| Compound | Symmetry | Theory | Bulk modulus B_0 [GPa] |
|---|---|---|---|
| NbHfSi | Ima2, #46 | PET-OMat-S (machine-learned potential) | 157 |
| GaInCdTe2S2 | P1, #1 | PBEsol | 32 |
| VHfCN | P-6m2, #187 | PBEsol | 284 |
| K2YO6Cl | Fm-3m | PBEsol | 128 |
| Ti2ZrN3 | P4/nmm, #129 | PBEsol | 276 |
| YLa2O3 | P-3m1, #164 | GAM | 107 |
| Pt2Ta | I4/mmm, #139 | PET-OMAD-S (machine-learned potential) | 255 |
| RbCdSbF6 | P312 | PBEsol | 24 |
| AlAgMg2S4 | I-42m, #121 | r2SCAN | 65 |
| Ge3Si2C | P3m1, #156 | PET-OMat-S (machine-learned potential) | 82 |
| TlKRb2Cl4 | P2/m, #10 | PBEsol | 19 |
| TiTa3N2 | P3m1, #156 | PET-OMat-S (machine-learned potential) | 238 |
| LaBa3 | Fm-3m, #225 | AM05 | 12 |
| Mo5ZrGe2 | P-4m2, #115 | MACE-MPA-0 (machine-learned potential) | 236 |
| ordered PbGe0.5Si4.5 | P3m1, #156 | PET-MAD-S 1.6 (machine-learned potential) | 69 |
| La2MgSiO6 | R-3, #148 | PET-OMat-S (machine-learned potential) | 160 |